{"compound": "monoclinic C6H3ClN2O5", "space_group": "P21, monoclinic", "method": "r2SCAN+rVV10", "number of electrons in occupied 2p states per C atom": 2.5, "centre of gravity of the occupied C 2p states with respect to the top of the valence band [eV]": -5.34, "number of electrons in occupied 1s states per H atom": 0.5, "centre of gravity of the occupied H 1s states with respect to the top of the valence band [eV]": -6.56, "number of electrons in occupied 2p states per O atom": 4.4, "centre of gravity of the occupied O 2p states with respect to the top of the valence band [eV]": -4.19}
{"compound": "C4HCl2NO2", "space_group": "P21/c", "method": "r2SCAN+rVV10", "number of electrons in occupied 2p states per C atom": 2.2, "centre of gravity of the occupied C 2p states with respect to the top of the valence band [eV]": -5.75, "number of electrons in occupied 1s states per H atom": 0.5, "centre of gravity of the occupied H 1s states with respect to the top of the valence band [eV]": -8.19, "number of electrons in occupied 2p states per O atom": 4.6, "centre of gravity of the occupied O 2p states with respect to the top of the valence band [eV]": -3.41}
{"compound": "tetragonal Ga2Ta2Y", "space_group": "I4/mmm, tetragonal", "method": "r2SCAN", "number of electrons in occupied 4d states per Y atom": 2.0, "occupied Y 4d band centre relative to EF [eV]": -1.78, "number of electrons in occupied 5d states per Ta atom": 4.0, "occupied Ta 5d band centre relative to EF [eV]": -1.61, "number of electrons in occupied 4s states per Ga atom": 1.1, "occupied Ga 4s band centre relative to EF [eV]": -6.84}
{"compound": "tetragonal Ti2ZrScSb2", "space_group": "I4mm, tetragonal", "method": "r2SCAN", "number of electrons in occupied 5s states per Sb atom": 1.5, "occupied Sb 5s band centre relative to EF [eV]": -10.38, "number of electrons in occupied 5p states per Sb atom": 3.8, "occupied Sb 5p band centre relative to EF [eV]": -3.71}
{"compound": "CuGa2AsTe2", "space_group": "I-4m2", "method": "r2SCAN+rVV10", "number of electrons in occupied 3d states per Cu atom": 9.8, "centre of gravity of the occupied Cu 3d states with respect to the top of the valence band [eV]": -2.48, "number of electrons in occupied 4s states per Ga atom": 1.1, "centre of gravity of the occupied Ga 4s states with respect to the top of the valence band [eV]": -7.59, "number of electrons in occupied 4p states per Ga atom": 1.9, "number of electrons in occupied 4s states per As atom": 1.5}
{"compound": "cubic Tl3O4", "space_group": "Fd-3m, cubic", "method": "r2SCAN", "number of electrons in occupied 6s states per Tl atom": 0.9, "occupied Tl 6s band centre relative to EF [eV]": -6.42, "number of electrons in occupied 6p states per Tl atom": 0.7, "occupied Tl 6p band centre relative to EF [eV]": -4.35, "number of electrons in occupied 2p states per O atom": 4.8, "occupied O 2p band centre relative to EF [eV]": -3.93}
{"compound": "KNaCuP2O7", "space_group": "P21/c", "method": "r2SCAN+U", "number of electrons in occupied 3p states per K atom": 6.0, "centre of gravity of the occupied K 3p states with respect to the top of the valence band [eV]": -10.89, "number of electrons in occupied 3d states per Cu atom": 9.2, "centre of gravity of the occupied Cu 3d states with respect to the top of the valence band [eV]": -3.02, "number of electrons in occupied 3p states per P atom": 1.1, "centre of gravity of the occupied P 3p states with respect to the top of the valence band [eV]": -5.11}
{"compound": "LaCu2Al", "space_group": "R-3m", "method": "r2SCAN", "number of electrons in occupied 5d states per La atom": 2.2, "occupied La 5d band centre relative to EF [eV]": -2.09, "number of electrons in occupied 4f states per La atom": 0.1, "occupied La 4f band centre relative to EF [eV]": -1.87, "number of electrons in occupied 3d states per Cu atom": 9.7, "occupied Cu 3d band centre relative to EF [eV]": -3.48}